Computed values

| Compound | Space group | Case | Method | Result |
|---|---|---|---|---|
| Mo3Si | Pm-3n, #223 | V_Mo–He complex, He next to 2 Mo and 4 Si | r2SCAN | vibrational energy ħω of He in the fixed host (lowest of three modes) 54 meV; vibrational energy ħω of He in the fixed host (middle of three modes) 65 meV; vibrational energy ħω of He in the fixed host (highest of three modes) 65 meV |
| NiSi2 | Fm-3m, #225 | diffusion of interstitial He, on the way He takes a site of Si and pushes that atom out, at the highest saddle for diffusion in three dimensions, He next to 4 Si and 3 Ni, host Si displaced off the lattice sites | r2SCAN | vibrational energy ħω of He in the fixed host (lower of two modes across the path) 82 meV; vibrational energy ħω of He in the fixed host (higher of two modes across the path) 90 meV |